First-principles data

With HSE06 hybrid DFT, we obtain for tetragonal CsRbOsO4 (No. 82) a Debye temperature from elastic constants of 102.3 K.